Simulation summary

half-Heusler SnPtTi
functional: r²SCAN
r2SCAN electronic dielectric constant: 18.11

α-silver orthovanadate
functional: r²SCAN
r2SCAN electronic dielectric constant: 5.90

InSbF6 (R-3, rhombohedral)
functional: r²SCAN
r2SCAN electronic dielectric constant: 2.78

Ga2SbSe4 (P4/nnc, tetragonal)
functional: r²SCAN
r2SCAN electronic dielectric constant: 8.40

Sn3TiBa4Si12O36 (P312, trigonal)
functional: r²SCAN
r2SCAN electronic dielectric constant: 2.84

ZnCuKTe2 (I-4m2, tetragonal)
functional: r²SCAN
r2SCAN electronic dielectric constant: 6.67

Cd2K3SbO6 (C2/m, monoclinic)
functional: r²SCAN
r2SCAN electronic dielectric constant: 3.55

ZnMg2O3 (P-3m1, trigonal)
functional: r²SCAN
r2SCAN electronic dielectric constant: 3.46

Zr3SiO8 (I-42m, tetragonal)
functional: r²SCAN
r2SCAN electronic dielectric constant: 4.62

NbCaO4 (P-1, triclinic)
functional: r²SCAN
r2SCAN electronic dielectric constant: 3.73

half-Heusler BiMgLi (F-43m, cubic)
functional: r²SCAN
r2SCAN electronic dielectric constant: 9.83

NbAgRb2Se4 (Fddd, orthorhombic)
functional: r²SCAN
r2SCAN electronic dielectric constant: 4.35